DFT results

Compound & System & Functional & Remark & Result \\
\hline
silicon-doped Hf0.25Zr0.75O2 in the polar Pca2_1 phase, Si on 3.12% of cation sites & no applied stress, one quasirandom Zr24Hf7SiO64 supercell, lowest-energy route found for polarity inversion of 32 f.u., path unconstrained & DFT-PBEsol & not checked against measurements & switching barrier 12.8 meV per formula unit \\
wurtzite-structure GaN containing 16.7 at.% calcium and 8.33 at.% niobium relative to total cations & cell relaxed to zero stress, single Ga36Ca8Nb4N48 SQS, all units switched together via the layered hexagonal phase & DFT-r2SCAN & not checked against measurements & switching barrier 331.1 meV per formula unit; energy of the reversed state relative to the start, with the dopants left in place 16.7 meV per formula unit; spontaneous polarization (half the charge switched along c) 122.4 μC/cm² \\
titanium-doped Hf0.5Zr0.5O2 in the polar Pca2_1 phase, Ti on 12.5% of cation sites & (001) thin film, in-plane biaxial strain 0%, one Hf14Zr14Ti4O64 quasirandom supercell, homogeneous ferroelectric switching along the Pbcm path in which O²⁻ penetrates the cation planes & DFT-PBEsol & not checked against measurements & switching barrier 123.5 meV per formula unit; energy of the reversed state relative to the start, with the dopants left in place 0.6 meV per formula unit; spontaneous polarization (half the charge switched along c) 69.2 μC/cm² \\
Hf0.5Zr0.5O2:Eu (Pca2₁, 6.25% cation-site substitution, 1.56% of O sites vacant for charge balance) & fully relaxed, one Hf15Zr15Eu2O63 SQS, uniform shift-across (SA) switching path through Pbcm, O passing through the cation planes & r²SCAN+rVV10 & not checked against measurements & switching barrier 140.9 meV per formula unit; energy of the reversed state relative to the start, with the dopants left in place 4.2 meV per formula unit; spontaneous polarization (half the charge switched along c) 65.9 μC/cm² \\
HfO2:Sr (Pca2₁, 6.25% cation-site substitution, 3.12% of O sites vacant for charge balance) & (111) epitaxial film, biaxial strain of -2%, alloy modelled by one Hf30Sr2O62 SQS, spatially uniform switching where the spacer layers turn polar and the polar layers turn into spacers & DFT-PBEsol & not checked against measurements & switching barrier 71.2 meV per formula unit; energy of the reversed state relative to the start, with the dopants left in place 63.6 meV per formula unit; spontaneous polarization (half the charge switched along c) 47.7 μC/cm² \\
wurtzite-structure AlN containing 6.25 at.% magnesium and 2.08 at.% molybdenum relative to total cations & cell relaxed to zero stress, single Al44Mg3MoN48 SQS, all units switched together via the layered hexagonal phase & DFT (LDA) & not checked against measurements & switching barrier 147.1 meV per formula unit; energy of the reversed state relative to the start, with the dopants left in place -4.9 meV per formula unit; spontaneous polarization (half the charge switched along c) 132.7 μC/cm² \\
ZrO2:(V,N) in the polar Pca2₁ phase, 3.12% cation-site V and 1.56% anion-site N & fully relaxed, one Zr31VO63N SQS, uniform shift-across (SA) switching path through Pbcm, O passing through the cation planes & HSE06 on r²SCAN+rVV10 geometries & not checked against measurements & switching barrier 161.0 meV per formula unit \\
HfO2:Y (Pca2₁, 6.25% cation-site substitution, 1.56% of O sites vacant for charge balance) & (111) epitaxial film, biaxial strain of 0%, alloy modelled by one Hf30Y2O63 SQS, spatially uniform switching where the spacer layers turn polar and the polar layers turn into spacers & r²SCAN+rVV10 & not checked against measurements & switching barrier 65.3 meV per formula unit; energy of the reversed state relative to the start, with the dopants left in place 16.4 meV per formula unit; spontaneous polarization (half the charge switched along c) 49.2 μC/cm²; spontaneous polarization (normal to the film) 28.6 μC/cm² \\
polar orthorhombic (Pca21) HfO2 with N on 3.12% of the anion sites and compensating vacancies on 1.56% of the O sites & (001)-oriented film under -2% in-plane biaxial strain, Hf32O61N2 cell, homogeneous switching through the tetragonal structure & DFT-PBEsol & not checked against measurements & switching barrier 66.8 meV per formula unit; energy of the reversed state relative to the start, with the dopants left in place 15.6 meV per formula unit; spontaneous polarization (half the charge switched along c) 56.1 μC/cm² \\
polar orthorhombic (Pca21) ZrO2 with Mg on 3.12% of the cation sites, compensating vacancies on 1.56% of the O sites and uncompensated vacancies on 3.12% of the O sites & stress-free, one quasi-random Zr31MgO61 cell, uniform polarization reversal through the tetragonal structure & HSE06 on r²SCAN+rVV10 geometries & not checked against measurements & switching barrier 40.3 meV per formula unit \\
wurtzite ZnO with La on 4.17% of the cation sites and compensating vacancies on 2.08% of the cation sites & stress-free, one quasi-random Zn45La2O48 cell, lowest unconstrained path found for polarization reversal in 48 formula units & r²SCAN+rVV10 & not checked against measurements & switching barrier 54.2 meV per formula unit \\
wurtzite AlN with Be on 12.5% of the cation sites and Sn on 12.5% of the cation sites & stress-free, one quasi-random Al36Be6Sn6N48 cell, uniform polarization reversal through the layered hexagonal structure & HSE06 on r²SCAN+rVV10 geometries & not checked against measurements & switching barrier 273.9 meV per formula unit \\
germanium-doped wurtzite Zn0.67Mg0.33O (4.17% of the cation sites) with 4.17% compensating cation vacancies & no applied stress, one quasirandom Zn28Mg16Ge2O48 supercell, lowest-energy route found for polarity inversion of 48 f.u., path unconstrained & DFT (LDA) & not checked against measurements & switching barrier 18.6 meV per formula unit \\
HfO2:(Al,P) in the polar Pca2₁ phase, on 3.12% and 3.12% of cation sites respectively & zero stress, single Hf30AlPO64 SQS cell, homogeneous polarization switching with polar and spacer layers interchanged & r²SCAN+rVV10 & not checked against measurements; a more distorted form of the stress-free polar phase is lower; another path to the same state is lower & switching barrier 63.6 meV per formula unit \\
HfO2:Y (Pca2₁, 12.5% cation-site substitution, 3.12% of O sites vacant for charge balance) & (001) thin film, in-plane biaxial strain +2%, one Hf28Y4O62 quasirandom supercell, homogeneous ferroelectric switching along the Pbcm path in which O²⁻ penetrates the cation planes & r²SCAN+rVV10 & not checked against measurements & switching barrier 187.6 meV per formula unit; energy of the reversed state relative to the start, with the dopants left in place 22.2 meV per formula unit; spontaneous polarization (half the charge switched along c) 70.7 μC/cm² \\
polar orthorhombic (Pca21) HfO2 with Al on 3.12% of the cation sites and V on 3.12% of the cation sites & stress-free, one quasi-random Hf30AlVO64 cell, uniform polarization reversal with oxygen crossing the cation planes, through Pbcm & DFT (LDA) & not checked against measurements & switching barrier 147.2 meV per formula unit; energy of the reversed state relative to the start, with the dopants left in place -2.1 meV per formula unit; spontaneous polarization (half the charge switched along c) 72.6 μC/cm² \\
wurtzite AlN with Be on 12.5% of the cation sites and Hf on 12.5% of the cation sites & stress-free, one quasi-random Al36Be6Hf6N48 cell, uniform polarization reversal through the layered hexagonal structure & DFT (LDA) & not checked against measurements & switching barrier 135.0 meV per formula unit; energy of the reversed state relative to the start, with the dopants left in place -2.6 meV per formula unit; spontaneous polarization (half the charge switched along c) 122.4 μC/cm² \\
cerium-doped Hf0.5Zr0.5O2 in the polar Pca2_1 phase, Ce on 12.5% of cation sites & (111) film, ε_xx = ε_yy = +2%, single SQS cell (Hf14Zr14Ce4O64), lowest unconstrained switching pathway found, 32 f.u. switched & DFT-PBEsol & not checked against measurements & switching barrier 14.0 meV per formula unit \\
polar orthorhombic (Pca21) HfO2 with Sc on 6.25% of the cation sites and compensating vacancies on 1.56% of the O sites & (111) film at +2% biaxial strain, one quasi-random Hf30Sc2O63 cell, uniform polarization reversal with the polar and spacer layers swapping roles & DFT-PBEsol & not checked against measurements; another path to the same state is lower & switching barrier 72.4 meV per formula unit \\
ZrO2:(La,F) in the polar Pca2₁ phase, 6.25% cation-site La and 3.12% anion-site F & zero stress, single Zr30La2O62F2 SQS cell, homogeneous polarization switching with polar and spacer layers interchanged & DFT-r2SCAN & not checked against measurements & switching barrier 45.9 meV per formula unit; energy of the reversed state relative to the start, with the dopants left in place 29.7 meV per formula unit; spontaneous polarization (half the charge switched along c) 45.8 μC/cm² \\